Calculated properties

Calculations on the GaCu3 (211) surface (Pm-3m, #221) with r2SCAN yield a vacuum work function of 4.59 eV.